Computed values

According to r2SCAN+rVV10 with HSE06 band edges, a film of hexagonal ZnS(10-10) [4H polytype] on rhombohedral TlBiS2(01-12) has an Ev(ZnS) - Ev(TlBiS2) of -1.03 eV and an Ec(ZnS) - Ec(TlBiS2) of 2.02 eV.
At the DFT (r2SCAN) level, F2 O1 Sb2 Sr2 Ti2 (space group I4/mmm) shows a B0 of 72 GPa.
At the r2SCAN+rVV10 level, CuPd(110) on HfSiO4(100) (zircon structure) shows an interfacial distance of 1.84 Å.
According to r2SCAN+rVV10 with HSE06 band edges, 3C-Ag(110) on orthorhombic PbBi2S4(100) (remark: this method failed a lab check: a barrier's change between two metals on one substrate) has a hole barrier height of 1.20 eV.